{"compound": "F5 In1 Zr1", "space_group": "P2_1/c", "method": "HSE06", "ε_∞": 3.06, "refractive index": 1.75, "refractive index anisotropy (Δn)": 0.054, "optical reflectivity at photon energies below E_g": 0.074, "electronic polarizability volume [Å³ per formula unit]": 10.3}
{"compound": "cryolite-type sodium hexafluorogallate", "method": "HSE06", "ε_∞": 1.88, "refractive index": 1.37, "refractive index anisotropy (Δn)": 0.002, "optical reflectivity at photon energies below E_g": 0.025, "electronic polarizability volume [Å³ per formula unit]": 6.54}
{"compound": "AlAs", "space_group": "P42/mnm", "measured": "AlAs (sphalerite, F-43m): electronic permittivity 8.16 (extrapolated to high frequency); AlAs (zincblende, F-43m): refractive index 3.178 (at 573 nm)", "method": "r2SCAN", "ε_∞": 7.90, "ionic permittivity": 2.05, "refractive index": 2.81, "refractive index anisotropy (Δn)": 0.054, "optical reflectivity at photon energies below E_g": 0.226, "electronic polarizability volume [Å³ per formula unit]": 7.98}
{"compound": "Ga1 Ho3 S6", "space_group": "Cmc2_1", "method": "r2SCAN", "ε_∞": 6.02, "ionic permittivity": 6.79, "refractive index": 2.45, "refractive index anisotropy (Δn)": 0.059, "optical reflectivity at photon energies below E_g": 0.177, "electronic polarizability volume [Å³ per formula unit]": 33.6}
{"compound": "B2 S4 Sr1", "space_group": "R-3", "method": "HSE06", "ε_∞": 4.08, "refractive index": 2.02, "refractive index anisotropy (Δn)": 0.393, "optical reflectivity at photon energies below E_g": 0.114, "electronic polarizability volume [Å³ per formula unit]": 19.1}
{"compound": "BaCo2V2O8 (barium cobalt vanadate)", "space_group": "R-3", "method": "r2SCAN+U and HSE06", "ε_∞": 4.08, "ionic permittivity": 7.00, "refractive index": 2.02, "refractive index anisotropy (Δn)": 0.068, "optical reflectivity at photon energies below E_g": 0.114, "electronic polarizability volume [Å³ per formula unit]": 20.2}
{"compound": "orthorhombic Pr2SiO4Te", "method": "HSE06", "ε_∞": 5.35, "refractive index": 2.31, "refractive index anisotropy (Δn)": 0.039, "optical reflectivity at photon energies below E_g": 0.157, "electronic polarizability volume [Å³ per formula unit]": 18.5}
{"compound": "Ba1 S4 Si1 Sr1", "space_group": "P2_1/m", "method": "HSE06", "ε_∞": 4.36, "refractive index": 2.09, "refractive index anisotropy (Δn)": 0.030, "optical reflectivity at photon energies below E_g": 0.124, "electronic polarizability volume [Å³ per formula unit]": 22.5}
{"compound": "Sr2ScAlS5", "space_group": "Cmc21", "method": "r2SCAN", "ε_∞": 5.09, "ionic permittivity": 7.96, "refractive index": 2.26, "refractive index anisotropy (Δn)": 0.094, "optical reflectivity at photon energies below E_g": 0.149, "electronic polarizability volume [Å³ per formula unit]": 28.4}
{"compound": "Nb2 O12 S1 Si2", "space_group": "Cc", "method": "r2SCAN", "ε_∞": 3.17, "ionic permittivity": 6.24, "refractive index": 1.78, "refractive index anisotropy (Δn)": 0.039, "optical reflectivity at photon energies below E_g": 0.079, "electronic polarizability volume [Å³ per formula unit]": 25.1}
{"compound": "B4 O11 Sc2 Sr2", "space_group": "P-1", "method": "r2SCAN", "ε_∞": 3.17, "ionic permittivity": 8.23, "refractive index": 1.78, "refractive index anisotropy (Δn)": 0.118, "optical reflectivity at photon energies below E_g": 0.079, "electronic polarizability volume [Å³ per formula unit]": 22.1}
{"compound": "O13 Sr2 Ti6", "space_group": "C2/m", "method": "HSE06", "ε_∞": 6.19, "refractive index": 2.49, "refractive index anisotropy (Δn)": 0.637, "optical reflectivity at photon energies below E_g": 0.182, "electronic polarizability volume [Å³ per formula unit]": 39.4}
{"compound": "Al4 Ba1 Ca1 O8", "space_group": "Imm2", "method": "r2SCAN", "ε_∞": 2.91, "ionic permittivity": 6.93, "refractive index": 1.71, "refractive index anisotropy (Δn)": 0.016, "optical reflectivity at photon energies below E_g": 0.068, "electronic polarizability volume [Å³ per formula unit]": 17.1}
{"compound": "K6CdTe4", "space_group": "P63mc", "method": "r2SCAN and r2SCAN+rVV10", "ε_∞": 3.95, "ionic permittivity": 3.14, "refractive index": 1.99, "refractive index anisotropy (Δn)": 0.039, "optical reflectivity at photon energies below E_g": 0.109, "electronic polarizability volume [Å³ per formula unit]": 51.2}
{"compound": "As2 Co2 Cu1 O8", "space_group": "P-1", "method": "HSE06", "ε_∞": 3.46, "refractive index": 1.86, "refractive index anisotropy (Δn)": 0.115, "optical reflectivity at photon energies below E_g": 0.090, "electronic polarizability volume [Å³ per formula unit]": 16.8}
{"compound": "CoRe2O8", "space_group": "P-3m1", "method": "HSE06", "ε_∞": 3.12, "refractive index": 1.77, "refractive index anisotropy (Δn)": 0.086, "optical reflectivity at photon energies below E_g": 0.077, "electronic polarizability volume [Å³ per formula unit]": 16.7}
{"compound": "Bi2 La2 O12 Ti3", "space_group": "Fmm2", "method": "r2SCAN", "ε_∞": 5.73, "ionic permittivity": 106, "refractive index": 2.39, "refractive index anisotropy (Δn)": 0.057, "optical reflectivity at photon energies below E_g": 0.169, "electronic polarizability volume [Å³ per formula unit]": 35.7}
{"compound": "SrS3 (strontium trisulfide)", "space_group": "P-42_1m", "method": "HSE06", "ε_∞": 5.38, "refractive index": 2.32, "refractive index anisotropy (Δn)": 0.145, "optical reflectivity at photon energies below E_g": 0.158, "electronic polarizability volume [Å³ per formula unit]": 12.8}
{"compound": "Ag1 As1 O4 Zn1", "space_group": "I-4", "method": "r2SCAN", "ε_∞": 3.45, "ionic permittivity": 4.27, "refractive index": 1.86, "refractive index anisotropy (Δn)": 0.064, "optical reflectivity at photon energies below E_g": 0.090, "electronic polarizability volume [Å³ per formula unit]": 10.9}
{"compound": "Ag2 Ga2 S3 Te1", "space_group": "C2", "method": "r2SCAN", "ε_∞": 7.09, "ionic permittivity": 3.00, "refractive index": 2.66, "refractive index anisotropy (Δn)": 0.098, "optical reflectivity at photon energies below E_g": 0.206, "electronic polarizability volume [Å³ per formula unit]": 30.1}
{"compound": "C2H5CdN3O5S", "space_group": "P-1", "method": "HSE06", "ε_∞": 2.43, "refractive index": 1.56, "refractive index anisotropy (Δn)": 0.123, "optical reflectivity at photon energies below E_g": 0.048, "electronic polarizability volume [Å³ per formula unit]": 14.4}
{"compound": "Co1 O7 P2 Sr1", "space_group": "P2_1/c", "method": "HSE06", "ε_∞": 2.73, "refractive index": 1.65, "refractive index anisotropy (Δn)": 0.014, "optical reflectivity at photon energies below E_g": 0.060, "electronic polarizability volume [Å³ per formula unit]": 12.2}
{"compound": "KV(HPO3)2", "space_group": "Cmc21", "method": "r2SCAN+U and HSE06", "ε_∞": 2.73, "ionic permittivity": 4.01, "refractive index": 1.65, "refractive index anisotropy (Δn)": 0.142, "optical reflectivity at photon energies below E_g": 0.061, "electronic polarizability volume [Å³ per formula unit]": 13.2}
{"compound": "Ni1 O6 Rh1 Sr2", "space_group": "I4/m", "method": "HSE06", "ε_∞": 8.14, "refractive index": 2.85, "refractive index anisotropy (Δn)": 0.017, "optical reflectivity at photon energies below E_g": 0.231, "electronic polarizability volume [Å³ per formula unit]": 20.2}
{"compound": "Cu2 Se3 Si1", "space_group": "Cmc2_1", "method": "HSE06", "ε_∞": 7.95, "refractive index": 2.82, "refractive index anisotropy (Δn)": 0.141, "optical reflectivity at photon energies below E_g": 0.227, "electronic polarizability volume [Å³ per formula unit]": 20.7}
{"compound": "O6 Si2 Sn1", "space_group": "C2/c", "method": "r2SCAN", "ε_∞": 2.90, "ionic permittivity": 3.75, "refractive index": 1.70, "refractive index anisotropy (Δn)": 0.011, "optical reflectivity at photon energies below E_g": 0.068, "electronic polarizability volume [Å³ per formula unit]": 10.1}
{"compound": "RbCdAuS2", "space_group": "Pcca", "method": "r2SCAN and r2SCAN+rVV10", "ε_∞": 4.68, "ionic permittivity": 4.10, "refractive index": 2.16, "refractive index anisotropy (Δn)": 0.258, "optical reflectivity at photon energies below E_g": 0.135, "electronic polarizability volume [Å³ per formula unit]": 17.5}
{"compound": "As1 Nb1 O6 Sr1", "space_group": "P312", "method": "HSE06", "ε_∞": 3.60, "refractive index": 1.90, "refractive index anisotropy (Δn)": 0.285, "optical reflectivity at photon energies below E_g": 0.096, "electronic polarizability volume [Å³ per formula unit]": 13.5}
{"compound": "Ni1 O4 Sc1 Zn1", "space_group": "C2/c", "method": "HSE06", "ε_∞": 4.92, "refractive index": 2.22, "refractive index anisotropy (Δn)": 0.203, "optical reflectivity at photon energies below E_g": 0.143, "electronic polarizability volume [Å³ per formula unit]": 10.3}
{"compound": "Mg2 Nb1 O6 Sc1", "space_group": "R3", "method": "r2SCAN", "ε_∞": 4.20, "ionic permittivity": 15.3, "refractive index": 2.05, "refractive index anisotropy (Δn)": 0.042, "optical reflectivity at photon energies below E_g": 0.118, "electronic polarizability volume [Å³ per formula unit]": 13.5}
{"compound": "Cs3 I4 Re3 S4", "space_group": "Fm-3m", "method": "HSE06", "ε_∞": 3.88, "refractive index": 1.97, "refractive index anisotropy (Δn)": 0.000, "optical reflectivity at photon energies below E_g": 0.106, "electronic polarizability volume [Å³ per formula unit]": 57.6}
{"compound": "K1 Mg1 Sb1", "space_group": "P4/nmm", "method": "HSE06", "ε_∞": 6.67, "refractive index": 2.58, "refractive index anisotropy (Δn)": 0.358, "optical reflectivity at photon energies below E_g": 0.195, "electronic polarizability volume [Å³ per formula unit]": 14.7}